r2SCAN+rVV10 predicts that C7H3FIN (#2) has a n(C 2p) per atom summed over filled states of 2.6, an occupied C 2p band center relative to the valence band maximum of -4.88 eV, a n(H 1s) per atom summed over filled states of 0.7, an occupied H 1s band center relative to the valence band maximum of -5.66 eV, a n(N 2p) per atom summed over filled states of 3.5 and an occupied N 2p band center relative to the valence band maximum of -3.32 eV. r²SCAN gives Zr4ZnSb (#124) a distance between nearest antimony atoms of 2.84 angstrom, a distance between nearest zinc atoms of 2.84 angstrom and a shortest Zr–Zn bond length of 2.86 angstrom. r²SCAN predicts that K3Rh2O6 (#148) has a net magnetic moment μ of 0.27 Bohr magnetons per atom. r²SCAN gives Co4GeB (#62) a D(EF) of 0.49 per eV per atom. r²SCAN gives Ba3WN4 (#31) a shortest W–N bond length of 1.87 angstrom and a shortest Ba–N bond length of 2.53 angstrom. r²SCAN predicts that LaGa2 (#141) has a n(Ga 4p) per atom summed over filled states of 2.2 and a centre of gravity of the occupied Ga 4p states with respect to the Fermi energy of -2.26 eV. r²SCAN gives BaZn2F6 (C2/m) an elastic stiffness C46 of 4.5 GPa. r²SCAN predicts that Ba3Pd4Ag2 (C2/m) has a ρλ product along the least favorable axis of 39.4 ×10⁻¹⁶ Ω m². r2SCAN+U gives CsBaPuO4 (#107) a mean atomic volume of 19.5 Å3/atom. r²SCAN gives Sc4MgNi (F-43m) a shear modulus G of 23.6 GPa, an E of 63.2 GPa, a Poisson's ratio of 0.34, a mass density of 3.37 g/cc, an incompressibility K of 66.4 GPa and a universal anisotropy index (5G_V/GR + KV/KR − 6) of 0.37. r²SCAN gives LaMgCoGa2 (P4/mmm) a gallium electric field gradient (Vzz) of -12.6 ×10²¹ V/m², an asymmetry parameter η of the Ga EFG tensor of 0.61, an absolute value of the nuclear quadrupole coupling constant of gallium of 52.0 MHz and a position of the highest-frequency peak in the gallium NQR spectrum of 27.6 MHz. r²SCAN gives SrScRuO6 (P312) a strontium electric field gradient (Vzz) of -3.60 ×10²¹ V/m², an asymmetry parameter η of the Sr EFG tensor of 0.00, an absolute value of the nuclear quadrupole coupling constant of strontium of 26.5 MHz, a position of the highest-frequency peak in the strontium NQR spectrum of 4.42 MHz, a scandium electric field gradient (Vzz) of 1.07 ×10²¹ V/m² and an asymmetry parameter η of the Sc EFG tensor of 0.00.